Simulation summary

Q: What does PET-OMat-S (machine-learned potential) give for Mn2Ni3Ge (P63/mmc)?
A: The K_0 is 134 GPa.

Task: estimate the MACE-MPA-0 (machine-learned potential) result for Ti2Cr2C3N (R-3m).
Answer: E_f -0.65 eV/atom

Task: estimate the DD-PBE0 result for C18H8N4O2 (C2/m).
Answer: computed minimum vertical band gap 3.699 eV

Q: What does PET-OMat-S (machine-learned potential) give for Ti2ZnGa (P4/mmm) (+3.6% (001) biaxial strain)?
A: The cell volume per atom is 16.0 Å³/atom.